Calculated properties

At the PBEsol level, substitutional P on the Ir site at the 1/2⟨110⟩ edge dislocation in Ir (space group Fm3̄m) (Burgers vector b = 1/2⟨110⟩, ξ = ⟨112⟩, glide on (111), linear defect density of 1 per 9.4 Å) shows a shortest bond length of P at the dislocation core of 2.27 angstrom, a Loewdin partial charge of the phosphorus atom at the dislocation core of 0.06 e, a lowest-energy site to core center distance of 1.7 angstrom and an excess Voronoi volume of the lowest-energy site, evaluated in the undecorated dislocation core of 5.8 %. At the r2SCAN level, P substituting for N at an intrinsic stacking fault (ISF) on (111) in BN (space group F4̄3m) (charge state 0) shows a nearest-neighbour distance of P at the site closest to the fault plane of 1.771 angstrom, a P nearest-neighbour distance far from the fault plane of 1.767 angstrom and a relaxation volume far from the fault of 10.8 Å3. At the r2SCAN level, P dopant on the Si sublattice at the C core of the 90° Shockley partial on the basal plane in SiC (space group P6₃mc) (4H polytype, Burgers vector 1/3⟨1-100⟩, line along ⟨11-20⟩, glide plane (0001), core structure: glide set, with the double-period reconstruction, one defect per 12.3 Å of line) shows a dNN(P) at the dislocation core, q = +1 of 1.77 angstrom, a Löwdin charge on P at the dislocation core in charge state +1 of 1.32 e, a distance of the lowest-energy site from the dislocation core centre, charge state +1 of 3.2 angstrom and an excess Voronoi volume of its most stable site in the clean dislocation core, for charge state +1 of -5.8 %. At the PBEsol level, P on Cu's site at the 1/2⟨110⟩ edge dislocation in Cu (space group Fm-3m) (Burgers vector 1/2⟨110⟩, line along ⟨112⟩, glide plane (111), one defect per 8.7 Å of line) shows a shortest bond length of P at the dislocation core of 2.35 angstrom, a Loewdin partial charge of the phosphorus atom at the dislocation core of -0.87 e, a lowest-energy site to core center distance of 3.7 angstrom and an excess Voronoi volume of the lowest-energy site, evaluated in the undecorated dislocation core of -2.4 %. At the r2SCAN level, substitutional P on the Ge site at a perfect screw dislocation in Ge (space group Fd3̄m) (Burgers vector 1/2⟨110⟩, line along ⟨110⟩, core structure: glide set, reconstructed with a double period, one defect per 16.1 Å of line) shows a dNN(P) at the dislocation core, q = +1 of 2.38 angstrom, a Löwdin charge on P at the dislocation core in charge state +1 of 0.07 e, a distance of the lowest-energy site from the dislocation core centre, charge state +1 of 4.3 angstrom and an excess Voronoi volume of its most stable site in the clean dislocation core, for charge state +1 of -3.3 %. According to r2SCAN, P_Ga substitutional defect at a 90° Shockley partial with As core in GaAs (space group F4̄3m) (Burgers vector 1/6⟨112⟩, line along ⟨110⟩, glide plane (111), core structure: glide set, with the double-period reconstruction, one defect per 16.0 Å of line) has a dNN(P) at the dislocation core, q = -1 of 2.32 angstrom, a Löwdin charge on P at the dislocation core in charge state -1 of 0.20 e, a m_Hirshfeld(P) at the dislocation core, q = -1 of 0.01 μB, a distance of the lowest-energy site from the dislocation core centre, charge state -1 of 4.3 angstrom and an excess Voronoi volume of its most stable site in the clean dislocation core, for charge state -1 of -2.2 %.